DFT results

Crystal; Method; Remark; Work of separation [J/m^2]
rock-salt niobium nitride (100)/silver aluminum selenide (101) junction; r2SCAN+rVV10; this method failed a lab check: work of separation; 1.33
nickel antimonide (0001)/thallium indium ditelluride (211) junction; r2SCAN+rVV10; this method failed a lab check: work of separation; 1.49